crystalline Ti3HfC4 on amorphous Al2O3 with 4.5 O/nm² between them
functional: r2SCAN meta-GGA
remark: a learned potential made the glass
vacuum WF of the gate electrode with the dielectric removed: 4.756 eV

crystalline ZrN gate on a-HfO₂, interfacial oxygen 7 nm⁻²
functional: r2SCAN meta-GGA
remark: a learned potential made the glass
vacuum WF of the gate electrode with the dielectric removed: 4.700 eV

crystalline Mo₃ScN₄ gate on a-Al₂O₃
functional: r2SCAN meta-GGA
remark: a learned potential made the glass
vacuum WF of the gate electrode with the dielectric removed: 3.170 eV
work of separation W_sep without relaxation: 1.556 J m⁻²

crystalline Ta₃Ru gate on a-Al₂O₃
functional: r2SCAN meta-GGA
remark: a learned potential made the glass
vacuum WF of the gate electrode with the dielectric removed: 4.641 eV
work of separation W_sep without relaxation: 3.043 J m⁻²

crystalline HfVN₂ gate on a-ZrO₂, interfacial oxygen 2 nm⁻²
functional: r2SCAN meta-GGA
remark: a learned potential made the glass
vacuum WF of the gate electrode with the dielectric removed: 4.429 eV
work of separation W_sep without relaxation: 3.614 J m⁻²

crystalline Ni₃Ta gate on a-ZrO₂, interfacial oxygen 7 nm⁻²
functional: r2SCAN meta-GGA
remark: a learned potential made the glass
vacuum WF of the gate electrode with the dielectric removed: 5.290 eV
work of separation W_sep without relaxation: 3.653 J m⁻²

crystalline Re3Mg on amorphous HfO2 with 2 O/nm² between them
functional: r2SCAN meta-GGA
remark: a learned potential made the glass
vacuum WF of the gate electrode with the dielectric removed: 4.573 eV
work of separation W_sep without relaxation: 3.588 J m⁻²

crystalline AgIr on amorphous HfSiO4 with 2 O/nm² between them
functional: r2SCAN meta-GGA
remark: a learned potential made the glass
vacuum WF of the gate electrode with the dielectric removed: 4.927 eV
work of separation W_sep without relaxation: 1.128 J m⁻²